Formula	Symmetry	Theory	Interband ε2 (0.5 eV)	Interband ε2 (0.75 eV)	Interband ε2 (1 eV)	Interband ε2 (1.25 eV)	Interband ε2 (1.5 eV)	Interband ε2 (2 eV)
Y2PdAg	Fm-3m	DFT-r2SCAN	31	19	14	7.9	5.0	7.2